Relaxed structures from a DFT study of interstitial H near the interface of SiO2 on 4H-SiC(1-100)

They can include metastable forms and reference structures, such as a clean host or a free molecule. Learned potentials proposed many of the starting structures, and made any amorphous part.

A periodic cell (C80H5O69Si112, net moment 1 μB), relaxed in r2SCAN:
266
Lattice="12.3112 0 0 0 10.0772 0 -0.1149 0.7693 25.09" pbc="T T T"
Si 7.644 5.177 0.21
Si 4.527 5.272 0.175
C 7.765 7.064 0.205
C 1.498 7.188 0.236
C 4.614 7.189 0.15
H 3.036 10.034 0.169
Si 10.763 5.141 0.345
Si 1.484 5.299 0.324
C 10.751 7.036 0.37
C 6.079 4.584 1.046
Si 3.026 2.793 1.12
C 9.168 4.545 1.125
Si 3.06 7.765 1.133
Si 6.175 7.755 1.058
Si 9.206 2.712 1.232
Si 12.302 2.661 1.159
C -0.001 4.542 1.176
C 3.043 4.679 1.182
Si 9.222 7.751 1.199
Si 12.288 7.764 1.186
C 3.051 9.635 1.192
C 12.242 9.644 1.189
C 6.178 9.67 1.152
C 9.199 9.656 1.174
Si 6.106 2.748 1.25
Si 1.504 0.201 2.046
Si 4.59 0.203 2.028
C 1.536 2.094 2.031
C 4.558 2.1 1.988
Si 7.681 0.196 2.099
Si 10.735 0.191 2.1
C 7.643 2.094 2.074
C 10.75 2.084 2.069
Si 6.137 5.241 2.878
Si 9.177 5.223 2.91
C 3.062 7.146 2.915
C 6.152 7.136 2.854
C 9.217 7.118 2.948
C 12.294 7.111 2.941
Si 12.295 5.21 2.951
Si 3.049 5.259 2.951
Si 1.516 2.721 3.824
Si 4.576 2.723 3.81
Si 10.747 2.717 3.837
C 1.52 4.605 3.839
C 4.598 4.613 3.801
C 7.652 4.603 3.802
C 10.734 4.603 3.815
Si 7.674 7.742 3.814
Si 10.758 7.74 3.839
Si 1.519 7.753 3.827
Si 4.604 7.763 3.79
C 1.506 9.643 3.82
C 7.674 9.632 3.844
C 4.601 9.651 3.801
Si 7.66 2.724 3.856
C 10.743 9.629 3.852
Si 3.052 0.195 4.7
Si 6.128 0.196 4.712
Si 9.213 0.192 4.737
Si 12.285 0.194 4.724
C 3.049 2.09 4.696
C 6.112 2.087 4.69
C 9.208 2.086 4.716
C 12.283 2.091 4.708
Si 1.511 5.225 5.619
Si 4.592 5.236 5.589
Si 7.665 5.224 5.59
Si 10.744 5.234 5.601
C 1.517 7.125 5.607
C 4.602 7.132 5.572
C 7.673 7.122 5.588
C 10.752 7.124 5.609
Si 3.04 2.718 6.473
Si 6.128 2.716 6.463
Si 9.207 2.718 6.493
Si 12.28 2.718 6.485
C 3.058 4.604 6.497
C 6.122 4.601 6.467
C 9.211 4.604 6.484
C 12.273 4.604 6.501
Si -0.026 7.749 6.504
Si 3.062 7.748 6.484
Si 9.212 7.75 6.492
Si 6.138 7.751 6.474
C -0.027 9.638 6.498
C 3.051 9.639 6.478
C 6.135 9.639 6.48
C 9.216 9.639 6.503
C 4.588 2.087 7.329
C 1.497 2.087 7.361
C 7.664 2.087 7.356
C 10.75 2.097 7.397
Si 1.509 10.271 7.378
Si 4.591 10.269 7.357
Si 7.674 10.272 7.374
Si 10.754 10.275 7.398
Si 6.122 5.232 8.236
C 6.147 7.124 8.245
Si 3.059 5.23 8.283
Si 9.215 5.236 8.264
Si 12.263 5.233 8.284
C -0.034 7.126 8.29
C 3.064 7.126 8.271
C 9.214 7.129 8.269
Si 1.488 2.706 9.132
Si 4.593 2.712 9.085
Si 7.664 2.715 9.126
C 7.659 4.603 9.1
Si 4.624 7.739 9.144
C 4.599 9.623 9.124
C 7.683 9.64 9.148
Si 10.752 2.721 9.19
C 1.492 4.596 9.155
C 4.61 4.599 9.172
C 10.73 4.611 9.216
Si 1.516 7.75 9.157
Si 7.678 7.755 9.153
Si 10.734 7.755 9.186
C 1.504 9.636 9.159
C 10.759 9.645 9.178
C 3.052 2.053 9.918
C 6.11 2.076 9.963
C 9.196 2.086 10.026
Si 3.062 10.233 10.012
Si 6.131 10.27 9.998
C -0.015 2.105 10.113
Si -0.021 10.278 10.088
Si 9.218 10.28 10.051
Si 7.649 5.24 10.848
Si 1.485 5.241 10.923
C 1.52 7.132 10.938
C 4.665 7.117 10.932
C 7.682 7.139 10.939
Si 4.649 5.223 10.985
Si 10.72 5.262 11.024
C 10.714 7.156 10.997
Si 3.037 2.705 11.615
Si 6.066 2.681 11.716
Si 9.209 2.691 11.799
C 3.034 4.592 11.753
C 9.122 4.568 11.781
Si 3.112 7.701 11.78
Si -0.029 7.769 11.815
Si 6.174 7.805 11.832
C 3.075 9.573 11.799
C 6.139 9.679 11.767
C 9.222 9.698 11.843
Si -0.016 2.76 11.932
C 6.209 4.555 11.863
C -0.044 4.655 11.937
Si 9.178 7.821 11.878
C -0.019 9.632 11.888
C 4.515 2.093 12.596
C 7.603 2.119 12.636
C 1.611 2.053 12.653
C 10.734 2.092 12.723
Si 1.569 10.226 12.692
Si 4.593 10.28 12.657
Si 7.649 10.331 12.679
Si 10.762 10.296 12.796
O 8.7 4.946 13.157
O 3.282 6.929 13.237
O 12.239 7.112 13.32
Si 7.155 4.45 13.525
Si 2.988 5.337 13.458
O 6.381 7.493 13.463
O 8.975 7.564 13.513
Si 0.081 5.513 13.621
H 10.664 2.483 13.747
O 7.307 2.838 13.891
O 2.12 2.525 13.956
Si 3.764 2.775 14.128
H 4.629 9.822 14.062
O 1.561 5.252 14.207
O 1.72 9.723 14.227
O 7.61 9.719 14.196
O 4.002 4.403 14.336
Si 7.654 8.088 14.336
O 10.819 9.832 14.372
O 11.378 5.1 14.812
O 6.649 5.123 14.871
O 4.197 2.07 15.493
O 2.789 7.739 15.74
Si 1.755 8.997 15.665
O 7.644 7.801 15.931
Si 11.182 9.404 15.896
O 0.232 8.516 15.966
O 11.021 3.088 16.448
Si 11.33 4.678 16.37
Si 6.104 5.155 16.386
O 5.072 6.405 16.462
O 9.951 8.66 16.605
O 11.503 0.603 16.82
Si 3.982 7.522 16.828
O 2.274 10.09 16.761
Si 4.193 2.831 16.92
O 5.482 3.778 16.966
O 2.95 3.853 17.093
O 0.444 4.925 17.143
O 10.118 5.435 17.11
O 4.621 9.02 17.1
Si 8.5 8.338 17.237
O 7.412 5.26 17.285
Si 11.692 2.03 17.472
O 0.931 2.416 17.722
Si 3.584 10.144 17.726
Si 1.528 3.921 17.836
O 4.168 1.567 17.942
Si 8.789 5.527 18.028
O 7.768 9.627 17.96
O 3.241 7.096 18.214
O 8.668 7.138 18.354
O 11.021 2.156 18.934
O 8.873 4.368 19.185
O 3.19 9.584 19.201
O 1.808 4.33 19.374
Si 8.021 10.186 19.494
Si 3.337 8.002 19.555
O 9.598 9.786 19.608
O 7.884 1.768 19.791
O 4.826 7.751 20.13
Si 8.554 3.229 20.326
O 11.71 8.155 20.329
Si 11.278 2.157 20.533
O 2.101 7.589 20.487
O 7.025 9.289 20.474
Si 10.683 9.365 20.727
Si 1.202 4.336 20.87
O 0.196 3.079 21.021
O 11.54 10.713 21.037
O 9.899 2.776 21.114
O 0.386 5.733 21.064
Si 0.617 7.34 21.069
Si 6.112 8.043 21.057
O 6.921 6.641 21.252
O 7.761 4.135 21.468
O 2.437 4.144 21.941
O 9.686 8.95 21.922
Si 7.789 5.618 22.178
O 9.217 6.404 22.381
O 5.481 8.329 22.515
O 0.611 7.903 22.572
Si 9.367 7.89 23.067
O 2.933 8.963 23.108
Si 2.738 4.513 23.487
Si 1.401 8.791 23.646
Si 4.465 8.899 23.605
O 4.109 5.406 23.745
O 7.283 5.374 23.73
O 0.776 10.31 23.68
O 4.975 10.483 23.716
O 7.665 0.919 23.828
O 10.507 0.889 23.883
O 1.465 5.433 23.907
O 7.982 8.265 23.879
H 6.457 3.32 24.021
H 10.708 5.501 24.022
O 10.643 8.135 24.043
Si 6.208 1.004 24.54
Si 11.999 1.046 24.567
Si 9.094 1.208 24.608
O 2.873 3.261 24.558
O 6.008 2.754 24.685
O -0.082 2.665 24.764
O 9.039 2.831 24.814

A periodic cell (C80H5O69Si112, charge -1), relaxed in r2SCAN:
266
Lattice="12.3112 0 0 0 10.0772 0 -0.1149 0.7693 25.09" pbc="T T T"
Si 7.607 5.153 0.169
C 7.762 7.062 0.199
C 1.492 7.19 0.237
C 4.579 7.277 0.164
H 3.028 10.053 0.194
Si 1.514 5.288 0.317
Si 10.749 5.144 0.367
C 10.746 7.038 0.373
Si 6.154 7.785 1.046
Si 3.04 2.824 1.119
C 6.113 4.555 1.107
C 3.077 4.694 1.139
Si 3.056 7.778 1.134
Si 6.109 2.708 1.17
Si 9.191 2.713 1.243
Si 12.303 2.665 1.171
C -0.003 4.547 1.182
C 9.163 4.553 1.158
Si 9.213 7.755 1.193
Si 12.287 7.762 1.181
C 3.033 9.649 1.216
C 12.236 9.643 1.203
C 6.174 9.671 1.173
C 9.196 9.652 1.192
Si 1.5 0.214 2.049
Si 4.591 0.216 2.026
C 1.534 2.102 2.042
C 4.555 2.107 2.015
Si 7.671 0.196 2.1
Si 10.727 0.191 2.103
C 7.649 2.085 2.091
C 10.751 2.085 2.087
Si 6.12 5.212 2.874
Si 9.188 5.212 2.924
Si 12.293 5.203 2.949
Si 3.068 5.251 2.894
C 3.057 7.145 2.923
C 6.153 7.12 2.857
C 12.29 7.107 2.947
C 9.211 7.112 2.953
Si 1.52 2.719 3.816
Si 4.575 2.719 3.797
Si 7.66 2.713 3.84
Si 10.749 2.709 3.843
C 1.527 4.606 3.839
C 4.59 4.607 3.81
C 7.655 4.6 3.825
C 10.738 4.596 3.832
Si 1.521 7.75 3.822
Si 7.665 7.736 3.81
Si 10.752 7.735 3.836
Si 4.607 7.753 3.778
C 1.502 9.64 3.831
C 4.599 9.644 3.813
C 7.673 9.625 3.859
C 10.74 9.624 3.864
Si 3.051 0.189 4.7
Si 6.127 0.191 4.71
Si 9.207 0.185 4.739
Si 12.285 0.189 4.726
C -0.022 2.086 4.722
C 3.049 2.085 4.708
C 6.116 2.084 4.701
C 9.208 2.082 4.733
Si 1.514 5.229 5.608
Si 4.59 5.23 5.577
Si 7.665 5.228 5.592
Si 10.743 5.227 5.602
C 1.515 7.124 5.614
C 4.601 7.127 5.578
C 7.671 7.12 5.598
C 10.75 7.118 5.617
Si -0.03 2.71 6.489
Si 3.046 2.708 6.473
Si 6.126 2.707 6.462
Si 9.213 2.708 6.499
C 3.056 4.598 6.502
C 6.122 4.594 6.474
C 9.21 4.597 6.497
C 12.276 4.599 6.506
Si -0.027 7.744 6.504
Si 3.062 7.744 6.482
Si 6.135 7.746 6.474
Si 9.21 7.745 6.492
C -0.028 9.632 6.507
C 3.049 9.633 6.487
C 6.133 9.634 6.489
C 9.216 9.633 6.514
C 4.59 2.079 7.338
C 1.5 2.081 7.369
C 7.666 2.081 7.364
C 10.754 2.09 7.409
Si 1.51 10.263 7.378
Si 4.591 10.261 7.358
Si 7.673 10.264 7.376
Si 10.754 10.267 7.401
Si 6.124 5.224 8.237
Si 3.057 5.223 8.283
Si 9.212 5.228 8.269
Si 12.266 5.226 8.285
C -0.035 7.119 8.296
C 3.064 7.118 8.277
C 6.146 7.117 8.251
C 9.213 7.122 8.276
Si 1.49 2.697 9.134
Si 4.595 2.704 9.086
Si 7.665 2.707 9.128
C 7.658 4.594 9.108
Si 4.623 7.731 9.146
C 4.598 9.615 9.132
Si 10.754 2.713 9.193
C 1.493 4.587 9.159
C 4.61 4.593 9.177
C 10.731 4.605 9.222
Si 1.517 7.742 9.158
Si 7.677 7.747 9.155
Si 10.734 7.748 9.188
C 1.504 9.629 9.165
C 7.682 9.632 9.154
C 10.759 9.637 9.186
C 3.055 2.045 9.925
C 6.111 2.068 9.97
C 9.198 2.078 10.033
Si 3.062 10.225 10.016
Si 6.13 10.261 10.001
C -0.012 2.096 10.12
Si -0.02 10.269 10.091
Si 9.218 10.272 10.053
Si 1.487 5.232 10.922
Si 7.65 5.231 10.852
C 1.522 7.124 10.941
C 4.666 7.11 10.938
C 7.683 7.13 10.944
Si 4.649 5.216 10.986
Si 10.721 5.255 11.025
C 10.715 7.148 11.002
Si 3.038 2.695 11.62
Si 6.069 2.671 11.72
Si 9.211 2.682 11.803
C 3.036 4.584 11.755
C 9.124 4.559 11.787
Si 3.113 7.693 11.783
Si -0.027 7.761 11.816
Si 6.175 7.796 11.836
C 3.076 9.564 11.806
C 6.14 9.671 11.772
C 9.222 9.689 11.845
Si -0.013 2.75 11.935
C 6.209 4.545 11.867
C -0.042 4.646 11.934
Si 9.178 7.812 11.88
C -0.016 9.623 11.892
C 4.517 2.085 12.602
C 7.605 2.11 12.641
C 1.613 2.045 12.659
C 10.736 2.082 12.728
Si 1.57 10.217 12.7
Si 4.594 10.271 12.662
Si 7.65 10.321 12.682
Si 10.762 10.285 12.796
O 8.698 4.937 13.161
O 3.284 6.921 13.241
O 12.245 7.102 13.321
Si 7.153 4.44 13.528
Si 2.991 5.329 13.46
O 6.383 7.485 13.467
O 8.977 7.554 13.514
Si 0.085 5.502 13.615
H 10.668 2.471 13.753
O 7.309 2.828 13.896
O 2.122 2.517 13.962
Si 3.766 2.766 14.135
H 4.63 9.815 14.067
O 1.563 5.242 14.204
O 1.723 9.718 14.237
O 7.612 9.708 14.199
O 4.003 4.395 14.338
Si 7.657 8.077 14.341
O 10.817 9.807 14.367
O 11.377 5.079 14.792
O 6.638 5.109 14.87
O 4.2 2.062 15.498
O 2.792 7.73 15.745
Si 1.758 8.987 15.676
O 7.652 7.785 15.931
Si 11.184 9.385 15.892
O 0.235 8.496 15.961
O 11.018 3.075 16.427
Si 11.327 4.664 16.353
Si 6.098 5.148 16.389
O 5.072 6.401 16.456
O 9.956 8.644 16.603
O 11.518 0.595 16.79
Si 3.986 7.517 16.838
O 2.273 10.075 16.778
Si 4.184 2.822 16.929
O 5.469 3.775 16.971
O 2.935 3.836 17.088
O 0.438 4.914 17.125
O 10.112 5.433 17.067
O 4.625 9.017 17.094
Si 8.506 8.32 17.244
O 7.41 5.251 17.276
Si 11.679 2.017 17.46
O 0.913 2.412 17.729
Si 3.588 10.129 17.742
Si 1.516 3.915 17.841
O 4.163 1.558 17.947
Si 8.797 5.501 18.011
O 7.769 9.605 17.953
O 3.254 7.091 18.222
O 8.679 7.111 18.348
O 10.98 2.123 18.902
O 8.908 4.311 19.12
O 3.213 9.566 19.215
O 1.796 4.339 19.369
Si 8.014 10.162 19.496
Si 3.35 7.981 19.58
O 9.592 9.759 19.602
O 7.87 1.748 19.761
O 4.832 7.714 20.153
Si 8.545 3.21 20.298
O 11.695 8.141 20.339
Si 11.252 2.134 20.504
O 2.087 7.579 20.475
O 7.027 9.257 20.459
Si 10.676 9.358 20.735
Si 1.172 4.327 20.866
O 0.15 3.082 20.957
O 11.553 10.701 21.002
O 9.874 2.733 21.094
O 0.368 5.731 21.056
Si 0.609 7.334 21.08
Si 6.101 8.043 21.108
O 7.782 4.173 21.382
O 6.889 6.644 21.364
O 2.358 4.075 21.95
O 9.688 9.009 21.951
Si 7.863 5.609 22.178
O 9.277 6.463 22.243
O 5.452 8.464 22.506
O 0.621 7.908 22.573
Si 9.384 7.888 23.05
O 2.919 9.02 23.11
Si 2.672 4.468 23.497
Si 4.453 9.006 23.634
O 7.634 5.272 23.748
O 4.01 5.365 23.651
Si 1.4 8.806 23.654
O 0.745 10.313 23.684
O 4.94 10.576 23.753
O 7.642 0.901 23.874
O 10.487 0.873 23.898
O 1.392 5.394 23.907
O 7.997 8.202 23.878
H 10.67 5.5 24.043
O 10.651 8.121 24.042
H 5.855 6.513 24.118
Si 11.974 1.047 24.579
Si 6.169 1.149 24.574
Si 9.066 1.209 24.618
O 2.815 3.228 24.577
O -0.105 2.664 24.78
O 5.982 2.756 24.772
O 9.088 2.826 24.838
Si 4.67 6.13 25.004

A periodic cell (C80H5O69Si112, charge -1), relaxed in r2SCAN:
266
Lattice="12.3112 0 0 0 10.0772 0 -0.1149 0.7693 25.09" pbc="T T T"
C 4.611 7.192 0.148
Si 7.63 5.165 0.198
Si 4.537 5.286 0.168
C 7.766 7.063 0.217
C 1.499 7.187 0.236
H 3.044 10.032 0.17
Si 10.757 5.141 0.349
Si 1.485 5.297 0.309
H 7.692 0.909 0.371
C 10.756 7.026 0.368
Si 6.094 2.693 1.115
Si 3.033 2.78 1.122
C 9.164 4.549 1.135
C 6.076 4.582 1.055
Si 3.067 7.766 1.122
Si 6.16 7.77 1.062
Si 12.296 2.646 1.156
Si 9.198 2.704 1.21
C -0.002 4.535 1.173
C 3.04 4.678 1.18
Si 9.23 7.756 1.198
Si 12.287 7.766 1.176
C 3.041 9.632 1.194
C 6.136 9.613 1.17
C 9.233 9.615 1.178
C 12.24 9.641 1.19
Si 1.5 0.196 2.03
Si 4.603 0.192 2.004
Si 7.671 0.215 1.988
C 1.532 2.089 2.031
C 4.553 2.099 2.003
Si 10.723 0.174 2.085
C 7.639 2.12 2.079
C 10.751 2.077 2.076
Si 6.117 5.217 2.875
Si 9.185 5.215 2.917
Si 12.287 5.202 2.943
Si 3.052 5.253 2.941
C 3.06 7.141 2.917
C 6.153 7.109 2.863
C 12.291 7.103 2.941
C 9.214 7.105 2.953
Si 1.517 2.707 3.811
Si 4.577 2.707 3.788
Si 7.656 2.716 3.825
Si 10.745 2.701 3.828
C 1.517 4.598 3.84
C 4.588 4.599 3.805
C 7.65 4.602 3.81
C 10.734 4.591 3.818
Si 10.75 7.737 3.831
Si 1.518 7.751 3.816
Si 4.611 7.757 3.777
Si 7.669 7.755 3.799
C 1.504 9.637 3.819
C 4.596 9.644 3.804
C 7.674 9.637 3.817
C 10.742 9.624 3.856
Si 3.054 0.185 4.69
Si 6.139 0.188 4.684
Si 9.196 0.183 4.713
Si 12.282 0.186 4.715
C 3.047 2.082 4.7
C 6.115 2.084 4.691
C 9.205 2.083 4.719
C 12.287 2.084 4.712
Si 1.509 5.229 5.61
Si 4.592 5.229 5.577
Si 7.662 5.236 5.581
Si 10.74 5.227 5.591
C 1.514 7.123 5.607
C 4.6 7.126 5.573
C 7.671 7.127 5.588
C 10.75 7.118 5.61
Si 3.045 2.707 6.465
Si 6.126 2.706 6.451
Si 9.21 2.708 6.484
Si 12.278 2.709 6.479
C 3.054 4.598 6.495
C 6.122 4.596 6.465
C 9.207 4.599 6.483
C 12.271 4.599 6.498
Si -0.029 7.746 6.497
Si 3.062 7.745 6.476
Si 9.209 7.75 6.483
Si 6.137 7.751 6.465
C -0.028 9.633 6.498
C 3.048 9.634 6.479
C 6.134 9.637 6.474
C 9.214 9.636 6.5
C 4.59 2.081 7.328
Si 4.593 10.262 7.345
C 1.499 2.083 7.36
C 7.665 2.083 7.354
C 10.752 2.092 7.398
Si 1.508 10.265 7.37
Si 7.673 10.266 7.362
Si 10.751 10.269 7.388
Si 6.124 5.228 8.229
C 6.146 7.121 8.244
Si 3.055 5.226 8.277
Si 9.21 5.232 8.258
Si 12.263 5.229 8.277
C -0.036 7.122 8.289
C 3.063 7.12 8.271
C 9.212 7.125 8.268
Si 1.488 2.7 9.125
Si 4.595 2.707 9.077
Si 7.664 2.71 9.117
C 7.657 4.598 9.099
Si 4.624 7.735 9.138
Si 7.676 7.752 9.148
C 4.598 9.619 9.121
C 7.681 9.637 9.144
Si 10.752 2.716 9.182
C 1.49 4.591 9.152
C 4.609 4.596 9.169
C 10.729 4.608 9.212
Si 1.515 7.746 9.151
Si 10.732 7.752 9.181
C 1.503 9.633 9.157
C 10.757 9.641 9.176
C 3.054 2.05 9.916
C 6.111 2.073 9.961
C 9.197 2.082 10.023
Si 3.062 10.23 10.005
Si 6.13 10.266 9.992
Si 9.217 10.276 10.044
C -0.014 2.101 10.111
Si -0.023 10.273 10.082
Si 7.649 5.237 10.843
Si 1.484 5.238 10.917
C 1.519 7.129 10.935
C 4.665 7.116 10.931
C 7.682 7.136 10.939
Si 4.649 5.223 10.978
Si 10.72 5.26 11.017
C 10.713 7.153 10.996
Si 3.037 2.702 11.611
Si 6.069 2.679 11.711
C 3.034 4.59 11.747
Si 9.21 2.688 11.793
C 9.123 4.565 11.776
Si 3.111 7.7 11.775
Si -0.029 7.766 11.811
Si 6.175 7.804 11.832
C 3.075 9.571 11.795
C 6.139 9.678 11.764
C 9.221 9.696 11.839
Si -0.015 2.756 11.926
C 6.208 4.552 11.859
C -0.045 4.652 11.931
Si 9.176 7.819 11.876
C -0.019 9.629 11.884
C 1.612 2.052 12.649
C 4.517 2.092 12.593
C 7.604 2.119 12.632
C 10.735 2.09 12.719
Si 1.568 10.224 12.687
Si 4.592 10.278 12.652
Si 7.649 10.33 12.673
Si 10.761 10.293 12.792
O 8.7 4.946 13.15
O 3.282 6.928 13.233
O 12.24 7.108 13.317
Si 7.155 4.45 13.521
Si 2.99 5.337 13.451
O 6.383 7.498 13.465
O 8.975 7.565 13.512
Si 0.08 5.509 13.616
H 10.665 2.481 13.743
O 7.31 2.837 13.888
O 2.123 2.523 13.953
Si 3.767 2.776 14.125
H 4.626 9.823 14.058
O 1.563 5.248 14.198
O 1.721 9.723 14.222
O 7.61 9.723 14.192
O 4.005 4.404 14.327
Si 7.656 8.093 14.34
O 10.821 9.829 14.367
O 11.381 5.092 14.805
O 6.651 5.125 14.865
O 4.202 2.079 15.491
O 2.793 7.746 15.735
Si 1.759 9.003 15.664
O 7.651 7.816 15.935
Si 11.186 9.411 15.895
O 0.235 8.519 15.961
Si 11.331 4.685 16.371
Si 6.11 5.167 16.384
O 5.077 6.417 16.447
O 11.019 3.097 16.456
O 9.956 8.671 16.604
O 11.518 0.618 16.801
Si 3.989 7.534 16.826
O 2.279 10.101 16.751
Si 4.195 2.844 16.919
O 5.485 3.79 16.959
O 2.953 3.867 17.085
O 0.447 4.935 17.136
O 10.119 5.454 17.091
O 4.625 9.035 17.084
Si 8.506 8.354 17.248
O 7.418 5.277 17.276
Si 11.699 2.037 17.476
O 0.94 2.429 17.709
Si 3.588 10.153 17.723
Si 1.533 3.934 17.838
O 4.168 1.579 17.936
Si 8.797 5.534 18.027
O 7.782 9.644 17.964
O 3.252 7.108 18.209
O 8.678 7.145 18.351
O 11.037 2.149 18.935
O 8.892 4.363 19.159
O 3.191 9.593 19.19
O 1.814 4.343 19.371
Si 8.028 10.203 19.511
Si 3.35 8.012 19.558
O 9.605 9.793 19.614
O 7.898 1.788 19.781
O 4.842 7.771 20.113
Si 8.559 3.248 20.333
O 11.718 8.17 20.346
Si 11.285 2.166 20.541
O 2.106 7.598 20.471
O 7.021 9.309 20.466
Si 10.682 9.376 20.749
Si 1.214 4.348 20.876
O 11.545 0.647 21.043
O 0.208 3.089 21.008
O 9.912 2.8 21.104
O 0.397 5.745 21.058
Si 0.629 7.353 21.079
Si 6.112 8.068 21.074
O 6.934 6.674 21.241
O 7.779 4.183 21.439
O 2.445 4.149 21.938
O 9.681 8.963 21.931
Si 7.802 5.649 22.174
O 9.243 6.427 22.344
O 5.457 8.333 22.512
O 0.656 7.911 22.577
Si 9.373 7.895 23.074
O 2.951 9.042 23.144
Si 2.748 4.507 23.494
O 7.691 0.84 23.586
Si 4.505 8.988 23.629
O 4.098 5.415 23.749
O 7.314 5.468 23.719
Si 1.42 8.824 23.655
O 0.733 10.312 23.68
O 5.061 10.51 23.757
O 10.45 0.884 23.904
O 1.461 5.426 23.897
O 7.992 8.219 23.904
H 10.697 5.485 24.031
O 10.658 8.119 24.038
Si 11.932 1.041 24.558
Si 6.334 1.147 24.563
Si 8.965 1.237 24.589
O 2.845 3.261 24.565
O 5.891 2.754 24.718
O -0.092 2.657 24.767
O 9.17 2.883 24.782
